PET-OMat-S (machine-learned potential) run on Si2GeC (space group P-4m2) (remark: doubtful: the cell and its end members may not have kept one structure) finished: energy of mixing from SiC and SiGe in the F-43m structure = 407.1 meV/atom